Computed values

The initial uptake of TaCl5 after the inhibitor aniline (100 Pa; a full layer wherever it stays) on clean Cu(111) vs. amorphous SiO2 with 4.1 OH/nm² (gas-phase precursor at a pressure of 10 Pa) was studied in transition-state theory on r2SCAN+rVV10 (no better than guessing on published processes) (remark: this method missed its lab check on sticking probabilities; first steps on ideal surfaces, not a film's selectivity; one patch of a glass that a learned potential made; the slab has a lower form; this approach missed its lab check on selectivity), where its log10 of the uptake selectivity for Cu(111) over SiO2 (ratio of rates) at 250 °C equals -26.3.